Computed values

At the r²SCAN+rVV10 level, orthorhombic Ni3CeCs2S6 in Fmmm shows a volume of 24.6 Å³ per atom. At the r²SCAN level, hexagonal AlGaBa in P-6m2 shows a volume of 29.9 Å³ per atom. According to r²SCAN, Ca2La3Mg2 in Cmmm has a volume of 35.3 Å³ per atom. At the r²SCAN level, rhombohedral Pu3CoRb2O12 in R-3m shows a volume of 16.2 Å³ per atom. According to r²SCAN, tetragonal Au5AgPd4 in P4/mmm has a volume of 16.5 Å³ per atom. According to r²SCAN, CaMgPd2 in P4/mmm has a volume of 18.5 Å³ per atom. According to r²SCAN, trigonal Be8W3Nb in P3m1 has a volume of 10.7 Å³ per atom. At the r²SCAN+rVV10 level, monoclinic SnBeKCl5 in C2/c shows a volume of 27.6 Å³ per atom.